DFT results

GGA-PBE predicts that YCu (Pm-3m) has a V/N of 21 Å³/atom.